Calculated properties

| Formula | Symmetry | Method | Result |
|---|---|---|---|
| CoPd$_{5}$ | Cmmm, No. 65 | PBEsol | DOS near E$_{F}$ (about ±0.2 eV) 1.420 states/eV per atom; spin polarisation in the vicinity of the Fermi level -53.93 %; maximum atom-resolved spin moment 2.109 Bohr magnetons |
| Ag7Al | P-1 | GFN1-xTB (tight binding) | volume per atom 18 A^3/atom |